Computed values

zinc-blende InSb (#216), interstitial Mo, with the pure elements as reservoirs | r²SCAN+rVV10 with HSE06 band edges (remark: an unsure finite-size correction; a lower state may be missing; not checked against measurements) | defect formation energy at mid-gap: 3.18 eV | defect charge state q (E$_F$ at midgap): 1 e
one Mg atom on free-standing monolayer 1T-HfS2 with two S vacancies, one in each face and as close as they can be | r²SCAN+rVV10 (remark: this method missed its lab check) | E$_{bind}$ at the most favourable binding site, free-atom reference, positive when bound: 1.69 eV | saddle-point energy for passing through, measured from the free-atom limit: 0.39 eV | formation energy at the most stable site, referenced to bulk Mg: 0.12 eV | E$_{TS}$ for penetration vs. bulk Mg: 2.20 eV | lowest-energy-site energy with respect to an adatom on the pristine monolayer: -0.21 eV | relative energy of the pass-through transition state (zero: adatom on pristine sheet): 1.87 eV
interstitial O at the Σ7 (321)[-111] symmetric tilt grain boundary in bcc W, one O atom per 0.38 nm² of boundary, pulled along its normal at 0 K with the lateral lattice held, 60-site bicrystal 5.5 Å across at its narrowest with boundaries 13 Å apart, strain counted from the clean bicrystal's length, tension positive | PBEsol (remark: not fully relaxed) | tensile stress at 12% strain: 17.7 GPa
N on O's site in amorphous Ga-Zn oxide (Ga:Zn = 1:5), at an O site originally bonded to Ga at 1.82 Å, Ga at 1.84 Å, Zn at 1.98 Å, Fermi level at the conduction band minimum, against ½N2 and ½O2 | HSE06 (remark: a learned potential made the glass; not checked against measurements, and a related check on crystals missed; one site in one model) | defect formation energy, q = +1: 7.09 eV | defect formation energy, q = -1: 3.48 eV